Formula; Case; Theory; Remark; Result
amorphous Si₃N₄ with NH₂ and NH surface densities of 4.3 and 4.3 nm⁻², respectively; "C atom (in a molecule with no bond to the surface; bonded to N and 2 C) of intact adsorbed aniline, θ = 0.86 nm⁻²"; HSE06 ΔSCF on r2SCAN+rVV10 geometries; "its lab check passed, but had no case like this; one small patch, and a learned potential made the glass; the surface is metastable, as it has a lower form"; core-level C 1s binding energy (from the vacuum level of the adsorbate-free surface, calibrated to one measured line) 289.99 eV
α-cristobalite SiO2(101) with 4.9 single silanols per nm²; "C atom (bonded to 3 H and C; one of 3 alike) of intact adsorbed Al(OEt)3, coverage 0.61 per nm²"; HSE06 ΔSCF on r2SCAN+rVV10 geometries; its lab check passed, but had no case like this; core-level C 1s binding energy (from the vacuum level of the adsorbate-free surface, calibrated to one measured line) 290.09 eV
uncovered (111) face of aluminum; C atom (bonded to H and 2 C) of intact adsorbed hexafluoroacetylacetone (enol), θ = 0.91 nm⁻²; RPBE ΔSCF on r2SCAN+rVV10 geometries; its lab check passed, but had no case like this; core-level C 1s binding energy (from the Fermi level, calibrated to one measured line) 284.45 eV
a-HfO₂ (6.7 OH/nm²); "C atom (in C2H5Zn; bonded to 3 H and C) of the adsorbed product of the step O-H* + ZnEt2 → O-ZnEt* + C2H6, θ = 0.84 nm⁻²"; r2SCAN ΔSCF on r2SCAN+rVV10 geometries; "its lab check passed, but had no case like this; one small patch, and a learned potential made the glass; the product may have lower forms"; core-level C 1s binding energy (from the vacuum level of the adsorbate-free surface, calibrated to one measured line) 289.05 eV
hydroxylated monoclinic ZrO2(-111), with 4.5 bridging OH per nm²; "C atom (bonded to 3 H and N; one of 8 alike) of intact adsorbed Ti(NMe2)4, coverage 0.75 per nm²"; HSE06 ΔSCF on r2SCAN+rVV10 geometries; "its lab check passed, but had no case like this; a bond of the surface opens"; core-level C 1s binding energy (from the vacuum level of the adsorbate-free surface, calibrated to one measured line) 290.00 eV
hydroxylated α-Al₂O₃(0001) surface with 15.3 bridging OH groups per nm²; "C atom (in a molecule with no bond to the surface; bonded to N and 2 C; C-N 1.36 Å, C-C 1.40 to 1.41 Å) of intact adsorbed benzotriazole, θ = 0.73 nm⁻²"; PBEsol ΔSCF on r2SCAN+rVV10 geometries; its lab check passed, but had no case like this; core-level C 1s binding energy (from the vacuum level of the adsorbate-free surface, calibrated to one measured line) 290.51 eV
hydroxylated wurtzite ZnO(0001) (5.6 bridging OH/nm²); "C atom (in C2H5OZn; bonded to 2 H, O and C) of the adsorbed product of the step O-ZnEt* + H2O2 → O-Zn(OEt)* + H2O (earlier: ZnEt2 binds at O-H and loses Et as C2H6), θ = 0.92 nm⁻²"; PBEsol ΔSCF on r2SCAN+rVV10 geometries; "its lab check passed, but had no case like this; the slab has an unscreened polarization field; the slab's own field lowers the top's lines by roughly 0.2 eV against the substrate's; the product may have lower forms"; core-level C 1s binding energy (from the vacuum level of the adsorbate-free surface, calibrated to one measured line) 289.28 eV